Calculated properties

the terbium selenide Tb7Se8 (Fm-3m) was studied in DFT (r2SCAN) (remark: 4f levels left out), where its calculated band gap equals 0.00 eV.

Within DFT (r2SCAN), SrCaZn intermetallic (P4/nmm) is found to have a net magnetic moment of 0.00 μB/atom.

Cs2PdAg2 intermetallic (Immm) was studied in DFT (r2SCAN), where its formation energy equals 0.04 eV/atom.

AsInTe3 (P2_1/m) was studied in Boltzmann equation in r2SCAN+rVV10, where its share of the lattice thermal conductivity that is tunnelling between modes at 300 K by the Boltzmann equation in r2SCAN equals 18.00 % and its mean width of the phonons, as a share of their frequency, at 300 K by the Boltzmann equation in r2SCAN equals 5.00 %.

SnVO4 (Cmmm) was studied in HSE06, on the structure from r2SCAN+U, of the electrons alone, at long wavelengths, where its birefringence equals 0.290 and its refractive index equals 2.303.

Within hybrid DFT (HSE06), zirconium tungstate (C2/c) is found to have a calculated band gap of 5.02 eV. When ZrW2O8 (P213) is measured, the band gap is 4.0 eV (powder).

Within r2SCAN, from the Fermi surface, TiW7 (Im-3m) is found to have a mean plasma frequency of 5.82 eV.

Within hybrid DFT (HSE06), I3TeTl (P1) is found to have a calculated band gap of 2.27 eV.

Within DFT (r2SCAN), ordered Hf0.5Zr0.5Mo2 (F-43m) is found to have a phonon-limited resistivity at 300 K along the best direction in r2SCAN of 12.62 μΩ cm.

Y4TaN5 (I4) was studied in phonons alone in r2SCAN, at 300 K, where its mean free path of electrons at 300 K in r2SCAN equals 6.2 nm.

Within DFT (r2SCAN), the (201) surface plane of zirconium vanadium carbide Zr2V2C3 (C2/m) is found to have a surface energy of 2.37 J/m2.

Within DD-r2SCANH with spin-orbit coupling, the protactinium tantalum oxide PaTaO5 (C2/c) is found to have an excess of the least direct gap over the band gap by DD-r2SCANH of 0.00 eV.